{"formula": "diamond cubic Si", "sg": "Fd-3m", "case": "Te on Si's site next to interstitial O, charge +1, spin 1/2, about Cs symmetry, nucleus: Si with 4 Si at 2.35 to 2.36 Å, 3.63 Å from the atom with the most spin, mean of 2 alike", "xc": "PBEsol on HSE06 geometries", "remark": "probably depends on the cell's size", "Voronoi atomic spin population ρ [electrons]": 0.011}
{"formula": "low-cristobalite SiO2(101) carrying 4.9 single silanol (≡Si–OH) sites per nm²", "case": "etch step (*NH)SiF(CH3)2 + H2O(g) → *NH2 + SiF(CH3)2(OH)(g) (H2O breaking the last Si-N back bond), 1.63 nm² cell", "xc": "HSE06-D3(BJ)//r2SCAN+rVV10", "remark": "not checked against measurements", "energy change on adsorption of the intact reactant (negative if bound) [eV]": -0.53, "E_rxn (non-interacting products minus non-interacting reactants) [eV]": 0.03, "energy of the adsorbed products relative to the separated reactants [eV]": -0.63, "desorption energy of the gas-phase product [eV]": 0.66}
{"formula": "substitutional C on an O site with added H near the amorphous Al2O3/amorphous InGaZn4O7 interface", "case": "1.9 Å into the amorphous InGaZn4O7 from interface 1", "xc": "r2SCAN", "remark": "one site in one model; one charge is only metastable; the glass itself may hold the carrier; the passivant doesn't stay bonded at the defect; includes a wider rearrangement of the stack; its depth differs with its charge; the same calculation in HSE06 missed its lab check", "ε(+3/+2) − E_VBM, a-InGaZn4O7 [eV]": 1.35}
{"formula": "clean MgO(100) surface", "case": "B atom (in B2H6; bonded to 4 H) of reacted B2H6 (rearranged), coverage 0.71 per nm²", "xc": "r2SCAN ΔSCF on r2SCAN+rVV10 geometries", "remark": "its lab check passed, but had no case like this; other products may be lower", "E_B(B 1s) (adsorbate-free surface E_vac = 0, calibrated to one experimental line) [eV]": 193.08}